Simulation summary

Q: What does r2SCAN ΔSCF on r2SCAN+rVV10 geometries give for a Ga atom (in C2H6GaO; bonded to O and C, and to 2 O of the surface) of the adsorbed product of the step O-GaEt2* + H2O → O-GaEt(OH)* + C2H6 (earlier: GaEt3 binds at O-H and loses Et as C2H6) on hydroxylated β-Ga2O3(010) surface with 5.8 terminal and 5.8 bridging OH groups per nm² (surface coverage 0.73 nm⁻²) (remark: its lab check passed, but had no case like this; the product may have lower forms)?
A: The Ga 2p3/2 BE shift from the substrate signal is 0.36 eV, the initial-state contribution to the Ga 2p3/2 core-level shift relative to the substrate peak is 0.36 eV and the core-hole screening contribution to the Ga 2p3/2 BE shift relative to the substrate signal is 0.00 eV.

Q: What does HSE06 ΔSCF on r2SCAN+rVV10 geometries give for a Ga atom (bonded to 3 C, and to O of the surface) of intact adsorbed GaMe3 on clean (101)-oriented anatase-type TiO2 surface (surface coverage 0.86 nm⁻²) (remark: not checked against measurements)?
A: The Ga 2p3/2 binding energy minus that of Ga bonded to 3 C in gaseous trimethylgallium is -1.78 eV.

Task: estimate the HSE06 ΔSCF on r2SCAN+rVV10 geometries result for a surface Ga atom (bonded to 3 O, and to N of the adsorbate; 1.0 Å below the adsorbate-free surface's top heavy atom) beside the adsorbed product of the step O-H* + O-Zr(NMe2)3* → (O)2Zr(NMe2)2* + HNMe2 (earlier: Zr(NMe2)4 binds at O-H and loses NMe2 as HNMe2) on a-InGaZnO4 (6.9 OH/nm²) (surface coverage 0.86 nm⁻²) (remark: its lab check passed, but had no case like this; one small patch, and a learned potential made the glass; the surface is metastable, as it has a lower form; the product may have lower forms).
Answer: Ga 2p3/2 BE shift from the substrate signal 0.37 eV

Task: estimate the r2SCAN ΔSCF on r2SCAN+rVV10 geometries result for a surface Ga atom (bonded to 3 As, and to O of the adsorbate; 0.5 Å below the adsorbate-free surface's top heavy atom) beside intact adsorbed hexafluoroacetylacetone (enol) on bare (110) face of In0.5Ga0.5As (surface coverage 0.69 nm⁻²) (remark: its lab check passed, but had no case like this; the alloy is an ordered stand-in).
Answer: Ga 2p3/2 BE shift from the substrate signal -0.21 eV, initial-state contribution to the Ga 2p3/2 core-level shift relative to the substrate peak -0.54 eV and core-hole screening contribution to the Ga 2p3/2 BE shift relative to the substrate signal 0.33 eV

Task: estimate the PBEsol ΔSCF on r2SCAN+rVV10 geometries result for a surface Ga atom (bonded to 3 N, and to N of the adsorbate; level with the adsorbate-free surface's top heavy atom; Ga-N 1.86 to 1.96 Å, Ga-adsorbate N 2.01 Å) beside intact adsorbed Sn(NMe2)4 on bare (10-10) face of GaN (surface coverage 1.01 nm⁻²) (remark: its lab check passed, but had no case like this).
Answer: Ga 2p3/2 BE shift from the substrate signal -0.04 eV

Task: estimate the PBEsol ΔSCF on r2SCAN+rVV10 geometries result for a surface Ga atom (bonded to H and 3 As; 0.1 Å below the adsorbate-free surface's top heavy atom) beside the adsorbed product of the step H2 → H* + H* (H2 dissociates at a bond to H) on bare (110) face of GaAs (surface coverage 0.74 nm⁻²) (remark: its lab check passed, but had no case like this; the product may have lower forms).
Answer: Ga 2p3/2 BE shift from the substrate signal -0.19 eV

Q: What does PBEsol ΔSCF on r2SCAN+rVV10 geometries give for a Ga atom (bonded to 3 C, and to N of the surface) of intact adsorbed GaEt3 on (2×1)-reconstructed Si(100) surface with one Si–NH2 and one Si–H per dimer, all Si–NH2 on the same side of the row (surface coverage 0.85 nm⁻²) (remark: not checked against measurements)?
A: The Ga 2p3/2 XPS binding-energy shift referenced to Ga bonded to 3 C in gaseous Ga(C2H5)3 is -2.79 eV.